Crystal, Space group, Theory, Field gradient Vzz (Ba) [×10²¹ V/m²], Field gradient's asymmetry (Ba), Quadrupole coupling size (Ba) [MHz], Highest NQR line (Ba) [MHz], Field gradient Vzz (Sn) [×10²¹ V/m²], Field gradient's asymmetry (Sn)
BaSn2O3 (barium tin oxide), "Cmcm, No. 63", r²SCAN, 14.3, 0.62, 81.5, 43.3, -25.8, 0.43